DFT results

At the DFT-r2SCAN level, C on O's site near the interface of amorphous SiO2 on β-Ga2O3(-201) (3.2 Å into the β-Ga2O3 from interface 1) (remark: one site in one model; includes a wider rearrangement of the stack; an unsure charge correction; its depth differs with its charge; the same calculation in HSE06 missed its lab check) shows a transition level above valence band of β-Ga2O3 (+6/+4) of 1.19 eV.